DFT results

Crystal, Space group, System, Method, Remark, Result
gas-phase ion-pair formation e⁻ + GaH3(py) → GaH2(py)⁺ + H⁻ + e⁻, -, py: pyridine, PBE0-D3(BJ)//ωB97X-D3(BJ), not checked against measurements, thermochemical threshold at 0 K 7.87 eV
amorphous HfO2 surface with an OH density of 6.7 nm⁻², -, "reaction Mo(CO)6 → Mo(CO)5* + CO, 1.19 nm² cell, gas at 10 Pa", transition-state theory on r2SCAN+rVV10, this method missed its lab check on sticking probabilities; one patch of a glass that a learned potential made, "log10(r_net / s⁻¹) per site at 150 °C, competing reactions neglected -4.8; log10(r_net / s⁻¹) per site at 250 °C, competing reactions neglected -3.9; log10(r_net / s⁻¹) per site at 350 °C, competing reactions neglected -3.3; log10(r_net / s⁻¹) per site at 450 °C, competing reactions neglected -2.8"
amorphous In-Ga-Zn oxide (In:Ga:Zn = 2:1:1), -, "O atom (bonded to 1 In, 2 Ga and 1 Zn; 2.48 Å from the defect) at interstitial H (charge -1; as H on metal; nearest metals Ga at 1.7 Å, Ga at 1.7 Å, Ga at 2.8 Å, Ga at 3.1 Å and Zn at 3.3 Å)", DFT (r2SCAN), such values missed their lab check; a learned potential made the glass; usually not the lowest form at this charge, C_Q(¹⁷O) 4.42 MHz; EFG tensor asymmetry 0.76
rutile SnO2, P42/mnm, substitutional Ni on the Sn site, hybrid DFT (HSE06), less sure for a partly filled d or f shell; a charge may not be stable; the carriers may be the host's own; the host's gap may be too narrow; this method missed its lab check, (+1/+2) level relative to the valence band maximum 0.30 eV; (+1/+2) level's depth below the conduction band minimum 2.56 eV; (0/+1) level relative to the valence band maximum 0.38 eV; (0/+1) level's depth below the conduction band minimum 2.48 eV
gas-phase protolysis Ni(acac)2 + HCl → Ni(acac)Cl + Hacac, -, "Hacac: acetylacetone (enol), acac: acetylacetonate", PW6B95-D3(BJ)//ωB97X-D3(BJ) (ωB97X-V for some structures), the same calculation in ωB97M-V missed its lab check on activation energies; the saddle lies below the separated products; a ground state's spin is unsure, "ΔH‡ (298 K, triplet path, vs. separated reactants) -12.0 kJ/mol"
the gas-phase insertion Pt(CH3)3Cp + SiH2 → Pt(SiH2CH3)(CH3)2Cp, -, -, r2SCAN-D4//ωB97X-D3(BJ), the same calculation in ωB97M-V missed its lab check on activation energies, activation enthalpy at 298 K relative to the separated reactants on the singlet surface -29.9 kJ/mol
clean Mo(110), -, "C atom (in CH3; bonded to 3 H, and to 3 Mo of the surface) of the adsorbed product of the step InMe3 → InMe2* + Me*, coverage 0.89 per nm²", RPBE ΔSCF on r2SCAN+rVV10 geometries, "its lab check passed, but had no case like this; the product may have lower forms", "C 1s BE (vs. E_F, one-point calibration to experiment) 284.25 eV"
gas-phase reaction AlH2(NHtBu) → AlH + tBuNH2, -, -, transition-state theory on r2SCAN-D4//PBE0-D3(BJ), not checked against measurements, lg(k∞/s⁻¹) at T = 200 °C -15.9; lg(k∞/s⁻¹) at T = 300 °C -10.7; lg(k∞/s⁻¹) at T = 400 °C -7.1